compound; space group; system; theory; remark; result
Si(111), with one H on each top Si atom; -; -; HSE06//r2SCAN+rVV10; a thin slab's edges, which may be those of its other face; "valence band edge energy on the absolute vacuum scale -5.15 eV; vacuum-aligned conduction band minimum -3.45 eV"
freestanding ZrO2 membrane with (100) faces and 6 cation layers, derived from the polar oIII polymorph (Pca2_1); -; polar axis c, 1×2 cell, bare, doped with 2 N for O and 1 O vacancy per 51 Å² cell, dopants in the outermost cation layer; PBEsol on r2SCAN+rVV10 geometries; "not checked against measurements; the doped film is only metastable"; "solution energy with NH3 consumed and H2O released 2.598 eV per N; ΔE_vac(doped) − ΔE_vac(undoped) with ΔE_vac taken as dopant-side face minus far face -0.55 eV"
the aqueous cleavage of the Si-O bond of SiF3-OSiH3 (a cluster model of SiO2) by H2PO4⁻; -; 3 further explicit waters, etchant at 1 mol/L, associative path; LC-ωPBE-D3(BJ)/SMD//B3LYP-D4; "this method missed its lab check; in ωB97M-V/SMD it lies below a neighboring minimum, so is no barrier from that side"; ΔG(TS4) vs. separated reactants (H transfer, 25 °C) -5.9 kJ mol⁻¹
free-standing 2H-MoTe2 monolayer with Sn at the Te site; -; -; rev-vdW-DF2; -; favoured charge state q for EF in the middle of the gap 0.00 e
TiN; Fm-3m; in uniaxial strain normal to (110), lateral lattice held; DFT-r2SCAN; "not checked against measurements; run without spin, though a magnetic state lies lower at the highest stress; approximate; only a few wavevectors were tested"; "Cauchy stress at the first lattice instability (soft-phonon type) 35.8 GPa; nominal tensile strain at the onset of instability 8.6 %"
the reaction IrCl(CO)3* + AlH2* → Ir(CO)3* + AlH2Cl* on Ir(111); -; -; optB88-vdW//rev-vdW-DF2; "the same calculation in rev-vdW-DF2 missed its lab check; a bond is so stretched that an adsorbate may be little more than its pieces"; barrier height from the separately adsorbed reactants 0.28 eV
TiO2(101) (anatase, clean surface); -; ordered monolayer of the carboxylic acid C7H6O2 (R-COOH → RCOO* + H*, R = phenyl, H* on a surface anion); BEEF-vdW on rev-vdW-DF2 geometries; "not checked against measurements; a small difference, which magnifies errors"; ΔE per added molecule (2.58 → 3.45 molecules/nm², ΔE < 0 favorable) -1.2 eV
monoclinic HfO2; P21/c; In on Hf's site, charge -1, no free-carrier scattering, 1e20 defects/cm³, averaged over directions; PBEsol (partly with r2SCAN force constants) + T-matrix and Boltzmann transport; "the same calculation in r2SCAN missed its lab check on dopants that give free carriers; the defect's scattering is probably a little low; the host's anharmonic force constants fit less well than usual"; lattice thermal conductivity at 300 K with defect scattering from force-constant changes only 12.3 W m-1 K-1
gaseous ZrMe(OMe); -; name: methoxo(methyl)zirconium; r2SCAN-D4//ωB97X-D3(BJ); not checked against measurements; anion vertical detachment energy 0.55 eV
CO⁺ + Mn(OH)(CO)2 + 2e⁻ fragmentation channel of gas-phase Mn(OH)(CO)3 under electron impact; -; -; ωB97M-V//ωB97X-D3(BJ); "not checked against measurements; a ground state's spin is unsure"; 0 K thermochemical threshold energy 15.14 eV
AlN (aluminum nitride); -; As(Al), charge +1, spin 1/2, about Cs symmetry, nucleus: Al with 4 N at 1.87 to 1.91 Å, 1.91 Å from the atom with the most spin; DFT-HSE06; "this charge is never the stable one; the isotropic part lacks core polarization"; "isotropic ²⁷Al HFCC -8.08 MHz; axial hyperfine coupling constant b of ²⁷Al with A∥ = a + 2b 0.72 MHz"
tetragonal perovskite barium titanate; -; Mg(Ti); r2SCAN with HSE06 band edges + a polaron self-interaction correction; "the perfect host is probably unstable at 0 K; a charge may not be stable; the host's gap is unsure; the carriers probably lie mostly on the host's atoms"; "(2-/-) level relative to the valence band maximum 0.45 eV; (2-/-) level's depth below the conduction band minimum 2.85 eV"
the gas-phase abstraction InCl3 + CH3 → InCl2 + CH3Cl; -; -; transition-state theory with Eckart tunneling on ωB97M-V//ωB97X-D3(BJ); -; "log10 of the bimolecular rate constant in cm³/(molecule·s) at 100 °C (high-pressure limit) -20.2; log10 of the bimolecular rate constant in cm³/(molecule·s) at 200 °C (high-pressure limit) -18.4; log10 of the bimolecular rate constant in cm³/(molecule·s) at 300 °C (high-pressure limit) -17.2; log10 of the bimolecular rate constant in cm³/(molecule·s) at 400 °C (high-pressure limit) -16.3"
BN (boron nitride); F-43m, no. 216; Zn(i); DFT-HSE06; -; dNN(Zn–N) at q = +2 1.74 angstrom
N_O defect in a-Ga-Zn-O (Ga/Zn = 5/1); -; O site, first coordination shell in the undefected structure: 3 Ga at 1.83, 1.84, 1.92 Å; DFT-HSE06; "a learned potential made the glass; not checked against measurements, and a related check on crystals missed; the RPA puts such levels lower in energy; one site in one model"; (-/+) level's depth below the conduction band minimum 2.01 eV
HfO2 in the monoclinic P21/c phase with cation-site fractions of 6.25% Y and 3.12% Si and a compensating O-site vacancy fraction of 1.56%; -; relaxed lattice parameters and positions (zero stress), one Hf29Y2SiO63 SQS, no configurational averaging; r2SCAN+rVV10; not checked against measurements; "polycrystalline bulk modulus in the Hill approximation 189 GPa; polycrystalline shear modulus in the Hill approximation 88 GPa"